Within r²SCAN, Ru$_3$Zr$_2$HfGe$_2$Si (space group Amm2) is found to have a mean distance from Zr to its 11 nearest neighbours of 2.899 Å.